{"compound": "calcium zirconium trioxide (CaZrO3)", "space_group": "R3c, rhombohedral", "method": "DFT (r2SCAN)", "G [GPa]": 78, "elastic modulus [GPa]": 200, "lab value": "CaZrO3 (Pnma): Young's modulus = 180 GPa (ceramic)"}
{"compound": "CaMg6MnO8", "space_group": "P4/mmm", "method": "r2SCAN+U", "G [GPa]": 110, "elastic modulus [GPa]": 267}
{"compound": "Pd7Nb", "space_group": "C2/m, monoclinic", "method": "DFT (r2SCAN)", "G [GPa]": 71, "elastic modulus [GPa]": 190}
{"compound": "V3GaO9", "space_group": "C2/m, monoclinic", "method": "r2SCAN+U", "G [GPa]": 50, "elastic modulus [GPa]": 129}
{"compound": "WMg3O6", "space_group": "P2_1/c, monoclinic", "method": "DFT (r2SCAN)", "G [GPa]": 89, "elastic modulus [GPa]": 225}
{"compound": "BiAg4Mg5", "space_group": "P4/mmm, tetragonal", "method": "DFT (r2SCAN)", "G [GPa]": 17, "elastic modulus [GPa]": 47}
{"compound": "ZrCuTlSe3", "space_group": "Cmcm, orthorhombic", "method": "DFT (r2SCAN)", "G [GPa]": 23, "elastic modulus [GPa]": 58}
{"compound": "BaCr2P4O14", "space_group": "P-1, triclinic", "method": "r2SCAN+U", "G [GPa]": 54, "elastic modulus [GPa]": 126}
{"compound": "Bi3Te2Se", "space_group": "P-3m1", "method": "DFT (r2SCAN)", "G [GPa]": 14, "elastic modulus [GPa]": 35}
{"compound": "B2 MgTl", "space_group": "Pm-3m", "method": "DFT (r2SCAN)", "G [GPa]": 5, "elastic modulus [GPa]": 14}
{"compound": "Sc3CO2", "space_group": "Immm, orthorhombic", "method": "DFT (r2SCAN)", "G [GPa]": 137, "elastic modulus [GPa]": 329}
{"compound": "Al13Pd2", "space_group": "P-1, triclinic", "method": "DFT (r2SCAN)", "G [GPa]": 48, "elastic modulus [GPa]": 125}
{"compound": "Mn3Na2O7", "space_group": "P-1, triclinic", "method": "DFT (r2SCAN)", "G [GPa]": 32, "elastic modulus [GPa]": 84}
{"compound": "HgSiN2", "space_group": "Pna2_1, orthorhombic", "method": "DFT (r2SCAN)", "G [GPa]": 89, "elastic modulus [GPa]": 231}
{"compound": "FeCrP", "space_group": "Pnma, orthorhombic", "method": "DFT (r2SCAN)", "G [GPa]": 145, "elastic modulus [GPa]": 344}
{"compound": "YThCo4B4", "space_group": "P4/mmm", "method": "DFT (r2SCAN)", "G [GPa]": 114, "elastic modulus [GPa]": 279}